Calculated properties

Within rev-vdW-DF2//r2SCAN+rVV10, the etch step (*O)2SiF2 + HF(g) + NH3(g) → (*O)SiF3 + *OH + NH3(g) (HF breaking the Si-O back bond, with NH3 as the proton's relay; once the site has reacted with 1 HF) on α-quartz SiO2 (10-10) slab, vicinal silanol coverage 7.6 nm⁻² (cell area 1.31 nm²) (remark: r2SCAN+rVV10 missed its lab check on barriers; a lower path may exist; a proton is already shared or passed in the adsorbed state) is found to have a ΔE‡ relative to the adsorbed reactants of 1.10 eV.
Within DFT (PBEsol), nonstoichiometric perovskite CaTiO3 missing 1 Ca and 1 O per 8-formula-unit supercell (lowest-energy configuration found, zero stress, space group P1, pseudocubic axes with a ≤ b ≤ c) (remark: not checked against measurements; the perovskite cell's tilts and polarity may come from its cation order; functionals give different space groups) is found to have an average bond angle at anions shared by neighboring octahedra of 154.5 deg and a largest departure of a unit-cell angle from 90° of 1.1 deg.
Within PW6B95-D3(BJ)//ωB97X-D3(BJ), the gas-phase NbF5 + SiCl(CH3)3 ligand-exchange product complex before dissociation into NbClF4 and SiF(CH3)3 (spin singlet) (remark: not checked against measurements) is found to have a relative enthalpy ΔH at 298 K (isolated reactants taken as zero) of -69.4 kJ mol⁻¹.
Within PBE0-D3(BJ)/SMD//B3LYP-D4, the aqueous cleavage of the Ge-Si bond of Ge(OH)-Si at a corner of a ten-atom cage cut from silicon and capped with H, as on a (111) face, with Si elsewhere (a cluster model of SiGe) by HF2⁻ (3 further explicit waters, etchant at 1 mol/L, direct path with no adduct) (remark: this method missed its lab check) is found to have a ΔGRC relative to isolated reactants (T = 25 °C) of 19.9 kJ mol⁻¹, a Gibbs energy of activation Δ‡G with respect to the separate reactants (Ge-F forms as Ge-Si breaks, transfer of 2 H, T = 25 °C) of 150.2 kJ mol⁻¹ and a G(product complex) − G(separated reactants) at 25 °C of 39.6 kJ mol⁻¹.
A vanadium-on-yttrium substitution in cubic O3Y2 (Y site in a shell of 6 O, mean radius 2.28 Å, charge states +1 and 0 with net moments of 1 μB and 2 μB respectively) was studied in r2SCAN + one-dimensional multiphonon theory with HSE06 coupling (remark: a real capture probably passes through an excited state; the host also self-traps holes; such values missed their lab check badly, and real capture can be far faster), where its direct multiphonon hole capture cross-section at 300 K, charge state 0 equals 3e-18 cm².
Within HSE06 hybrid DFT, extra O atom at an interstitial site near the amorphous HfO2/amorphous Al2O3 interface (0.3 Å from interface 2 in the amorphous Al2O3 layer, with 2 Al and 1 Hf nearest neighbors at charge 0 versus 2 Al and 1 Hf at charge -2) (remark: one site in one model; a metastable level; includes a wider rearrangement of the stack; the defect moves or rebonds away from this site; not converged with the cell's size; this method missed its lab check; includes rebonding) is found to have a vertical charge transition level above the VBM of amorphous HfO2 (charge -1 → -2) of 4.14 eV, a relaxation energy after the vertical transition from charge -1 to -2 of 2.73 eV and a mass-weighted atomic displacement on charge capture or emission, ΔQ (-1/-2) of 23.9 amu^½ Å.
polar orthorhombic (Pca21) Hf0.75Zr0.25O2 with Ca on 3.12% of the cation sites and compensating vacancies on 1.56% of the O sites (stress-free, one quasi-random Hf23Zr8CaO63 cell, single domain, axis 1 the long one and 3 along the polarization as counted from fluorite) was studied in HSE06 hybrid DFT (remark: not checked against measurements), where its elastic constant C11 equals 361 GPa, its elastic constant C22 equals 401 GPa, its elastic constant C33 equals 400 GPa, its elastic constant C23 equals 130 GPa, its elastic constant C13 equals 107 GPa and its elastic constant C12 equals 140 GPa.
thermal ALD of Ni2Al3 on Al-terminated Ni2Al3(10-11) from Ni(CH2CHCH2)Cp, then AlI3, then H2 (doses: 10 Pa for 2 s then 100 Pa for 10 s then 100 Pa for 10 s, with 5 s purges) was studied in a mean-field microkinetic model on r2SCAN+rVV10//rev-vdW-DF2 (worse than guessing on published processes) (remark: this model missed its lab check; growth from the precursor alone may be false; the model has no sink for the precursor's carbon, so any that stays limits growth; no growth of Ni2Al3, with solid Al4C3 favoured; that may be false, as this functional puts deposition too far uphill), where its net per-cycle Al growth at 100 °C equals 0.00 atoms/nm² and its net per-cycle Ni growth at 100 °C equals 0.00 atoms/nm².
hydrogen interstitial defect in amorphous Al-Sn-Zn oxide of metal composition Al:Sn:Zn = 1:2:4 (-1 charge, hydroxyl H on an O linked to Zn at 2.07, 2.09, 2.10 Å, next O at 2.07 Å from H) was studied in r2SCAN meta-GGA (remark: a learned potential made the glass; this method's wavenumbers just missed their lab check), where its harmonic O-H stretching frequency equals 3615 1/cm, its O-H bond length equals 0.971 Å and its net atomic charge of H from Bader analysis equals 0.58 e.
CO on clean monoclinic WO3(001) (undissociated, 0.92 molecules/nm²) was studied in r2SCAN+rVV10, where its total Bader charge summed over the adsorbate atoms, net of nuclear charge equals 0.06 e and its adsorption-induced vacuum level shift equals -0.24 eV.
Within r2SCAN+rVV10, the reaction Sb(CH3)3(g) → Sb(CH3)2* + CH3* (dissociative adsorption; Sb(CH3)2 goes to the Sb atom and CH3 to the Al atom) at two bonded surface atoms (bare Al and bare Sb) on clean (110) surface of AlSb (1.61 nm² supercell) is found to have a ZPE(TS) − ZPE(adsorbed state) of -0.08 eV, a ZPE correction to the transition state energy, referenced to the separated reactants of -0.02 eV, a ZPE correction to the adsorption energy of the unreacted adsorbed state of 0.06 eV and a zero-point energy correction to the reaction energy from the separated reactants to the product of 0.02 eV.
Within HSE06 hybrid DFT, Mg on Hf's site next to W on Hf's site in HfZrO4 [Pc] (polar orthorhombic phase, Hf and Zr in alternate (001) planes, charge +1, spin 1/2, about C1 symmetry, nucleus: O with 2 Zr at 2.04 to 2.12 Å and 1 Hf at 2.16 Å, 2.8 Å from the atom with the most spin) is found to have a p-orbital spin population in the atom's PAW sphere of 0.021 electrons.